Formula; Space group; System; Theory; Calculated electronic band gap [eV]
BaPdGaGe2; Fmm2, no. 42; -; GGA-PBEsol; 0.0
Pd6Ge2As; P-62m, no. 189; (10-10) facet, film 5.9 angstroms in thickness; r2SCAN+rVV10; 0.0
Au4Li2Pd; Immm, no. 71; -; HSE; 0.0
V2Sn; I4/mmm, no. 139; (100) facet, film 4.8 angstroms in thickness; r²SCAN; 0.0
GdCu2In; -; (110) slab, ca. 9 Å thick; HSE; 0.0
SrW2S6; C2/m, no. 12; -; r2SCAN0; 2.1
Ni4InSn6; I-42m, no. 121; (001) facet, film 14.1 angstroms in thickness; optB86b-vdW; 0.0
PtPdZn4; -; (100) slab, ca. 8 Å thick, in the ordered crystal's own setting, outermost Zn sites occupied by Mg; HSE; 0.0